First-principles data

r²SCAN+rVV10 predicts that Fm-3m Al(110) on R-3m SrCN2(01-12), fit 2 (remark: this method failed a lab check: work of separation) has a work of separation of 0.654 J/m².
r²SCAN+rVV10 gives rhombohedral MnTiO<sub>3</sub>(10-14) with a tetragonal Sn(101) overlayer (remark: this method failed a lab check: work of separation) a work of separation of 0.700 J/m².